* RhSeSO8 (space group Cm): r2SCAN+D3(BJ) (remark: doubtful: it includes the strain energy of another functional's geometry) ΔEf -0.84 eV atom⁻¹
* chalcopyrite InGaSb2: WC calculated Eg 0.00 eV; vs observed: Ga0.5In0.5Sb (alloy, F-43m): band gap 0.43 eV
* AuCu5Sn3Bi3 (space group P3m1), Au(i)[0], 36-atom host supercell: DFT-PBEsol DOS near EF (about ±0.4 eV) 0.373 states/eV per atom
* ScCu4In3O8 (space group P2/m), S(O) (site 2 of 4), substituted fraction x = 1/16: MACE-MPA-0 (machine-learned potential) substitution energy E_sub 2.94 eV